DFT results

When ordered Ta$_{0.5}$Nb$_{0.5}$Co$_{3}$ (space group P4/mmm) is calculated with PBEsol, the density of states within about 0.4 eV of the Fermi level is 1.062 states/eV per atom. When ordered Mg$_{0.75}$Zn$_{0.25}$S (space group Pm$\bar{3}$m) is calculated with HSEsol, the calculated band gap is 1.08 eV. We ran LDA on the (110) surface of LaB$_{5}$C (space group P4mm) (8.8 Å film) and found that its density of states at the Fermi level is 0.134 states/eV per atom. When a carbon substitutional on nitrogen (C$_{\mathrm{N}}$) (site 4 of 6) in Al$_{5}$InN$_{6}$ (space group P3m1) (16.7% C) is calculated with LDA, the lattice constant a is 3.137 Å, the lattice constant c is 15.72 Å, the mean distance from the doped site to its 4 nearest neighbours is 2.094 Å and the change in volume per atom is 1.219 %.